DFT results

Y2Ag2In [P4/mbm, no. 127] | r2SCAN | bare Drude plasma energy 4.06 eV | lowest bare plasma energy over all polarisations 3.38 eV | lowest plasmon energy 6.18 eV | −ε_1/ε_2 at 633 nm 0.25 | solar absorptance α_s (opaque) 41 % | luminous transmittance of a 10 nm thick film 33 %
Ti6Ta2Mo [P-3, no. 147] | r2SCAN | bare Drude plasma energy 2.22 eV | lowest bare plasma energy over all polarisations 1.92 eV | lowest plasmon energy 9.65 eV | −ε_1/ε_2 at 633 nm 0.19 | solar absorptance α_s (opaque) 38 % | luminous transmittance of a 10 nm thick film 18 %
PdPt2Cu9 [P4/mmm, no. 123] | r2SCAN | bare Drude plasma energy 6.61 eV | −ε_1/ε_2 at 633 nm 0.61 | solar absorptance α_s (opaque) 32 % | luminous transmittance of a 10 nm thick film 27 % | spectral extent of optical hyperbolicity 0.00 eV | mean imaginary dielectric constant ε₂ due to interband transitions at wavelengths of 800 to 2500 nm 21
Hf2Ni6Al [P-3m1, no. 164] | r2SCAN | bare Drude plasma energy 3.53 eV | lowest bare plasma energy over all polarisations 3.26 eV | lowest plasmon energy 15.15 eV | −ε_1/ε_2 at 633 nm 0.19 | solar absorptance α_s (opaque) 38 % | luminous transmittance of a 10 nm thick film 19 %